First-principles data

Compound & Space group & Method & Spectral width of the transparent region above the lowest plasmon frequency [eV] & Spectral width of the hyperbolic region [eV] & Chroma C* & L* & red–green coordinate a* & CIELAB b* \\
\hline
AlFe$_4$Si$_3$ & P4/mmm, No. 123 & DFT-r2SCAN & 0.00 & 0.00 & 8 & 75 & -6 & 4.6 \\
Se$_3$TeY$_3$ & I4$_1$32, No. 214 & DFT-r2SCAN & 1.46 & 0.00 & 10 & 51 & 0.00 & -10 \\
Co$_3$Fe$_3$Si$_2$ & R3m, No. 160 & DFT-r2SCAN & 0.00 & 0.00 & 5 & 81 & -5 & -1 \\
Al$_2$La$_3$O$_7$ & I4/mmm, No. 139 & DFT-r2SCAN & 0.03 & 0.42 & 10 & 38 & 6 & -8 \\